## cubic CoIr3Be4 [Im-3m]
r²SCAN results
ΔHf: -0.49 eV atom⁻¹

## orthorhombic MgMn2Fe4Sn6 [Cmmm]
r²SCAN results
maximum local magnetic moment: 3.44 Bohr magnetons
magnetic polarization J: 0.00 T
absolute spin polarisation at the Fermi level: 0.00 %
lowest energy among non-FM spin configurations, referenced to FM: -7.2 meV per magnetic atom